Simulation summary

DFT (r2SCAN) predicts that anti-CdCl2-type Cs₂O (pressurized to 2 GPa) has an electron effective mass m* of 0.36 m_e.

DFT (PBEsol) gives orthorhombic potassium scandium lead sulfide (KScPb₂S₆) (space group Amm2, no. 38) an electron effective mass m* of 0.46 m_e.

GLLB-SC gives GaAlN2 (space group P3m1) an electron effective mass m* of 0.25 m_e.

DFT-LDA predicts that tetragonal TiSi₂C₃ (space group I4̄m2, no. 119) (remark: doubtful) has an electron effective mass m* of 0.31 m_e.

DFT (PBE) predicts that monoclinic copper gallium aluminum oxide (Cu₂GaAlO₄) (space group P2/m, no. 10) (pressurized to 7.5 GPa) has an electron effective mass m* of 0.56 m_e.

PBE+D3(BJ) predicts that rock salt NaCl (space group Fm3̄m, no. 225) has an electron effective mass m* of 0.40 m_e.

DFT-LDA predicts that tetragonal ordered ZnSe₀.₈Te₀.₂ (space group I4̄m2, no. 119) has an electron effective mass m* of 0.08 m_e.

DFT (PBEsol) gives monoclinic Li₆S₂HI (space group C2, no. 5) (under biaxial strain of -3% in the (001) plane) an electron effective mass m* of 0.45 m_e.

DFT (PBE) predicts that trigonal MgGeNAs (space group P3m1, no. 156) (remark: doubtful) has an electron effective mass m* of 0.12 m_e.

TASK predicts that antiperovskite Na₃OCl has an electron effective mass m* of 0.46 m_e.

DFT (PBEsol) gives trigonal yttrium scandium gallium nitride (YScGaN₃) (space group P3m1, no. 156) an electron effective mass m* of 0.36 m_e.

DFT (PBE) predicts that rhombohedral ZrSi₃O₈ (space group R3m, no. 160) has an electron effective mass m* of 0.69 m_e.